| Compound | Symmetry | Case | Method | Heat of solution of Sc on Nb's site [eV] | Heat of solution of Sc on Nb's site at saturation [eV] | Change of volume by one atom of Sc on Nb's site [Å³] |
|---|---|---|---|---|---|---|
| Nb2Mo2C3 | C2/m | dilute Sc solute | GGA-PBEsol | -1.83 | -0.58 | 0.2 |